hexagonal MoZrS<sub>4</sub> (space group P-6m2), +1% biaxial strain in the (0001) plane; rev-vdW-DF2; a: 3.389 Å; c-axis length: 12.19 Å; density: 4.320 g cm⁻³; nearest-neighbor distance averaged over all atoms: 2.504 Å; shortest bond length from Zr to its first coordination sphere: 2.542 Å; first-shell Zr bond distance (max.): 2.542 Å
tetragonal TaBiPb<sub>2</sub>O<sub>6</sub> (space group P4/mmm), at 3 GPa; DFT (PBE); a: 4.233 Å; c-axis length: 8.513 Å; density: 9.802 g cm⁻³; nearest-neighbor distance averaged over all atoms: 2.231 Å; shortest bond length from O to its first coordination sphere: 1.937 Å; first-shell O bond distance (max.): 2.116 Å
HfTiNbN3 (space group I4mm); DFT (PBEsol); a: 3.093 Å; c-axis length: 13.17 Å; density: 9.523 g cm⁻³; nearest-neighbor distance averaged over all atoms: 2.125 Å; shortest bond length from Ti to its first coordination sphere: 2.098 Å; first-shell Ti bond distance (max.): 2.277 Å
orthorhombic SnTiBa<sub>2</sub>O<sub>6</sub> (space group Pmm2); DFT (PBEsol); a: 4.054 Å; lattice parameter b: 8.068 Å; c-axis length: 4.103 Å; density: 6.648 g cm⁻³; nearest-neighbor distance averaged over all atoms: 2.134 Å; shortest bond length from Sn to its first coordination sphere: 2.027 Å
orthorhombic Nb<sub>6</sub>SiC<sub>2</sub>N<sub>3</sub> (space group Amm2); DFT (r2SCAN); a: 5.980 Å; lattice parameter b: 2.984 Å; c-axis length: 16.29 Å; density: 7.443 g cm⁻³; nearest-neighbor distance averaged over all atoms: 2.262 Å; shortest bond length from C to its first coordination sphere: 2.219 Å
Ta3NbN4O4 (space group Cm), +2% biaxial strain in the (001) plane; DFT (r2SCAN); a: 13.35 Å; lattice parameter b: 3.939 Å; c-axis length: 6.688 Å; density: 7.515 g cm⁻³; nearest-neighbor distance averaged over all atoms: 1.955 Å; shortest bond length from Ta to its first coordination sphere: 1.910 Å
monoclinic Ni<sub>2</sub>TiZrSi<sub>4</sub> (space group Pm); DFT (LDA); a: 5.052 Å; lattice parameter b: 3.779 Å; c-axis length: 5.523 Å; density: 5.808 g cm⁻³; nearest-neighbor distance averaged over all atoms: 2.404 Å; conventional unit cell angle β: 90.34 deg
Mn2Ni4ZnGe (space group C2/m), -1.2% uniaxial strain along [001]; DFT (PBEsol); a: 7.680 Å; lattice parameter b: 3.726 Å; c-axis length: 7.321 Å; density: 8.704 g cm⁻³; nearest-neighbor distance averaged over all atoms: 2.477 Å; shortest bond length from Mn to its first coordination sphere: 2.474 Å
monoclinic GaIn<sub>5</sub>AsP<sub>2</sub>Sb<sub>3</sub> (space group Pm); DFT (PBEsol); a: 7.575 Å; lattice parameter b: 4.343 Å; c-axis length: 10.70 Å; density: 5.406 g cm⁻³; nearest-neighbor distance averaged over all atoms: 2.607 Å; conventional unit cell angle β: 90.06 deg
CoNiGeSi (space group P21/m), -1% biaxial strain in the (010) plane; DFT (PBEsol); a: 5.189 Å; lattice parameter b: 3.259 Å; c-axis length: 5.776 Å; density: 7.423 g cm⁻³; nearest-neighbor distance averaged over all atoms: 2.278 Å; shortest bond length from Ni to its first coordination sphere: 2.281 Å
cubic TaC; DFT (PBE); a: 4.479 Å; density: 14.26 g cm⁻³; nearest-neighbor distance averaged over all atoms: 2.240 Å; vs experimental value: a = 4.455 Å (B1 (NaCl), MC_x), density = 14.5 g/cm³ (cubic, 293 K)
orthorhombic Mo<sub>3</sub>NbTaTi (space group Cmm2); DFT (r2SCAN); a: 3.217 Å; lattice parameter b: 4.621 Å; c-axis length: 13.27 Å; density: 10.26 g cm⁻³; nearest-neighbor distance averaged over all atoms: 2.723 Å; shortest bond length from Ta to its first coordination sphere: 2.746 Å
trigonal In<sub>3</sub>Ag<sub>6</sub>Au<sub>5</sub> (space group P3m1); DFT (PBEsol); a: 2.991 Å; c-axis length: 32.52 Å; density: 13.03 g cm⁻³; nearest-neighbor distance averaged over all atoms: 2.876 Å
hexagonal Hf<sub>2</sub>S (space group P6<sub>3</sub>/mmc), -0.8% biaxial strain in the (0001) plane; DFT (PBE); a: 3.359 Å; c-axis length: 11.88 Å; density: 11.13 g cm⁻³; nearest-neighbor distance averaged over all atoms: 2.630 Å; shortest bond length from S to its first coordination sphere: 2.630 Å; first-shell S bond distance (max.): 2.630 Å; vs experimental value: unstrained Hf2S (P63/mmc): density = 11 g/cm³ (x-ray); unstrained Hf2S (hexagonal, P63/mmc): a = 3.374, c = 11.788 Å
orthorhombic Al<sub>2</sub>ScYN<sub>4</sub> (space group Cmmm), at 12 GPa; DFT (PBE); a: 6.214 Å; lattice parameter b: 8.774 Å; c-axis length: 3.103 Å; density: 4.787 g cm⁻³; nearest-neighbor distance averaged over all atoms: 2.169 Å; shortest bond length from Al to its first coordination sphere: 2.195 Å
orthorhombic NiPtFe<sub>2</sub> (space group Cmmm), +3% biaxial strain in the (010) plane; DFT (PBEsol); a: 5.278 Å; lattice parameter b: 7.089 Å; c-axis length: 2.686 Å; density: 12.07 g cm⁻³; nearest-neighbor distance averaged over all atoms: 2.586 Å; shortest bond length from Fe to its first coordination sphere: 2.586 Å
trigonal Zn<sub>2</sub>CdMg<sub>3</sub>O<sub>6</sub> (space group P3m1), -1% uniaxial strain along [11-20]; DFT (PBE); a: 3.344 Å; c-axis length: 16.16 Å; density: 4.402 g cm⁻³; nearest-neighbor distance averaged over all atoms: 2.009 Å; shortest bond length from Cd to its first coordination sphere: 2.161 Å; first-shell Cd bond distance (max.): 2.261 Å
tetragonal Co<sub>3</sub>Pt<sub>2</sub>Fe<sub>3</sub> (space group P-4m2), -1% biaxial strain in the (001) plane; DFT (PBE); a: 3.640 Å; c-axis length: 7.566 Å; density: 12.16 g cm⁻³; nearest-neighbor distance averaged over all atoms: 2.574 Å; shortest bond length from Pt to its first coordination sphere: 2.574 Å; first-shell Pt bond distance (max.): 2.652 Å
Ga (space group Cmce); DFT (PBEsol); a: 4.497 Å; lattice parameter b: 7.646 Å; c-axis length: 4.512 Å; density: 5.970 g cm⁻³; nearest-neighbor distance averaged over all atoms: 2.495 Å; shortest bond length from Ga to its first coordination sphere: 2.495 Å; vs experimental value: a = 4.52 Å (A11, 293 K, on the paper's own axes), density = 5905 kg/m³ (orthorhombic)
rhombohedral ZnPbS<sub>2</sub> (space group R-3m), at 2 GPa; DFT (PBE); a: 3.853 Å; c-axis length: 19.41 Å; density: 6.723 g cm⁻³; nearest-neighbor distance averaged over all atoms: 2.675 Å; shortest bond length from Zn to its first coordination sphere: 2.590 Å; first-shell Zn bond distance (max.): 2.590 Å
monoclinic VBiTe<sub>4</sub> (space group P2/m), -1.2% biaxial strain in the (001) plane; DFT (PBEsol); a: 5.911 Å; lattice parameter b: 3.740 Å; c-axis length: 7.667 Å; density: 7.575 g cm⁻³; nearest-neighbor distance averaged over all atoms: 2.738 Å; shortest bond length from Te to its first coordination sphere: 2.655 Å
trigonal GaIn<sub>3</sub>Se<sub>3</sub>S (space group P3m1), at 2 GPa; PBE+D3(BJ); a: 3.872 Å; c-axis length: 15.83 Å; density: 5.520 g cm⁻³; nearest-neighbor distance averaged over all atoms: 2.562 Å; shortest bond length from Se to its first coordination sphere: 2.499 Å; first-shell Se bond distance (max.): 2.619 Å
tetragonal Al<sub>3</sub>Te<sub>2</sub>S (space group I4/mmm), at 3 GPa; DFT (r2SCAN); a: 3.960 Å; c-axis length: 16.55 Å; density: 4.711 g cm⁻³; nearest-neighbor distance averaged over all atoms: 2.615 Å; ⟨d⟩ from the Al site to its 6 NNs: 2.793 Å
rhombohedral ordered KCl<sub>0.8</sub>I<sub>0.2</sub> (space group R-3m), at 4 GPa; DFT (PBEsol); a: 4.294 Å; c-axis length: 52.51 Å; density: 2.759 g cm⁻³; nearest-neighbor distance averaged over all atoms: 3.010 Å; shortest bond length from K to its first coordination sphere: 2.981 Å; first-shell K bond distance (max.): 3.263 Å